CaSi2O5 in P-1, triclinic, F_i defect; the study of a defect (r²SCAN, against HSE06's band edges, with one trapped carrier's self-interaction removed); formation energy of the defect with the Fermi level at mid-gap, under growth conditions that favour it 1.73 eV; formation energy of interstitial F at mid-gap, referenced to elemental F -1.53 eV
4H-SiC in P63mc, hexagonal, Fe_Si defect; the study of a defect (r²SCAN, against HSE06's band edges); formation energy of the defect with the Fermi level at mid-gap, under growth conditions that favour it 3.16 eV
InZnAsSe in R3m, rhombohedral, Na_Zn defect; the study of a defect (r²SCAN+rVV10, against HSE06's band edges); formation energy of the defect with the Fermi level at mid-gap, under growth conditions that favour it 0.41 eV
γ-TeO2, Na_i defect; the study of a defect (r²SCAN, against HSE06's band edges); formation energy of the defect with the Fermi level at mid-gap, under growth conditions that favour it 1.14 eV; energy to form the interstitial from its elemental reservoir at a mid-gap Fermi level -1.50 eV
CuAg2PS4 in I-4, tetragonal, Zn_i defect; the study of a defect (r²SCAN, against HSE06's band edges); formation energy of the defect with the Fermi level at mid-gap, under growth conditions that favour it 3.11 eV; energy to form the interstitial from its elemental reservoir at a mid-gap Fermi level 1.65 eV
frohbergite (FeTe2), Co_Fe defect; the study of a defect (r²SCAN, against HSE06's band edges); formation energy of the defect with the Fermi level at mid-gap, under growth conditions that favour it 0.22 eV
Sr3Ga2O6 in I4/mmm, interstitial Co; the study of a defect (r²SCAN, against HSE06's band edges, with one trapped carrier's self-interaction removed); formation energy of the defect with the Fermi level at mid-gap, under growth conditions that favour it 2.21 eV; energy to form the interstitial from its elemental reservoir at a mid-gap Fermi level 2.21 eV
Ag2GeTe2Se in Cmc21, interstitial Mg; the study of a defect (r²SCAN+rVV10, against HSE06's band edges); formation energy of the defect with the Fermi level at mid-gap, under growth conditions that favour it 1.56 eV; energy to form the interstitial from its elemental reservoir at a mid-gap Fermi level -1.08 eV
Y3Si6N11 in P4bm, tetragonal, Na_i defect; the study of a defect (r²SCAN, against HSE06's band edges); formation energy of the defect with the Fermi level at mid-gap, under growth conditions that favour it -0.19 eV; energy to form the interstitial from its elemental reservoir at a mid-gap Fermi level -0.44 eV
Ta2MgN4 in Cmcm, orthorhombic, H_i defect; the study of a defect (r²SCAN, against HSE06's band edges); formation energy of the defect with the Fermi level at mid-gap, under growth conditions that favour it 0.14 eV
ordered BeTe0.6Se0.4 in I-4m2, tetragonal, Li_Be defect; the study of a defect (r²SCAN, against HSE06's band edges); formation energy of the defect with the Fermi level at mid-gap, under growth conditions that favour it -0.23 eV
Ca2Bi2O5 in P-1, Na on Ca's site; the study of a defect (r²SCAN, against HSE06's band edges); formation energy of the defect with the Fermi level at mid-gap, under growth conditions that favour it 0.25 eV
thortveitite-type In2Si2O7, Ag_i defect; the study of a defect (r²SCAN, against HSE06's band edges); formation energy of the defect with the Fermi level at mid-gap, under growth conditions that favour it 2.23 eV; energy to form the interstitial from its elemental reservoir at a mid-gap Fermi level 2.23 eV
Mo4Sr5Ba7N16 in P21, monoclinic, Ru_Mo defect; the study of a defect (r²SCAN, against HSE06's band edges); formation energy of the defect with the Fermi level at mid-gap, under growth conditions that favour it 0.49 eV
MgCdSe2 in P-4m2, Tl on Mg's site; the study of a defect (r²SCAN+rVV10, against HSE06's band edges, with one trapped carrier's self-interaction removed); formation energy of the defect with the Fermi level at mid-gap, under growth conditions that favour it 0.32 eV
Sb2Te3 in R-3m, rhombohedral, Sn_Sb defect; the study of a defect (r²SCAN+rVV10, against HSE06's band edges); formation energy of the defect with the Fermi level at mid-gap, under growth conditions that favour it -0.23 eV; defect formation energy at mid-gap on the lowest-energy site under the most favorable growth conditions -0.23 eV
ordered Sn0.125Ge0.875Te in R3m, rhombohedral, Sb_Te defect; the study of a defect (r²SCAN+rVV10, against HSE06's band edges); formation energy of the defect with the Fermi level at mid-gap, under growth conditions that favour it 0.26 eV
β-ZnP2, In_P defect; the study of a defect (r²SCAN, against HSE06's band edges); formation energy of the defect with the Fermi level at mid-gap, under growth conditions that favour it 1.49 eV
IrY3O6 in R-3, rhombohedral, Mg_Ir defect; the study of a defect (r²SCAN, against HSE06's band edges, with one trapped carrier's self-interaction removed); formation energy of the defect with the Fermi level at mid-gap, under growth conditions that favour it -1.94 eV
ZnAg2GeTe4 in I-4, tetragonal, Cu_Zn defect; the study of a defect (r²SCAN+rVV10, against HSE06's band edges); formation energy of the defect with the Fermi level at mid-gap, under growth conditions that favour it 0.04 eV
anatase TiO2 in I41/amd, tetragonal, Cl_i defect; the study of a defect (r²SCAN, against HSE06's band edges); formation energy of the defect with the Fermi level at mid-gap, under growth conditions that favour it 4.82 eV; energy to form the interstitial from its elemental reservoir at a mid-gap Fermi level 3.62 eV
LaNb7O12 in P21/c, interstitial Co; the study of a defect (r²SCAN, against HSE06's band edges); formation energy of the defect with the Fermi level at mid-gap, under growth conditions that favour it 1.71 eV; energy to form the interstitial from its elemental reservoir at a mid-gap Fermi level 1.71 eV
AgGaTeS in Cc, Sb on Te's site; the study of a defect (r²SCAN+rVV10, against HSE06's band edges); formation energy of the defect with the Fermi level at mid-gap, under growth conditions that favour it 0.96 eV
Ag2MgGeSe4 in I-4, interstitial H; the study of a defect (r²SCAN+rVV10, against HSE06's band edges); formation energy of the defect with the Fermi level at mid-gap, under growth conditions that favour it 1.43 eV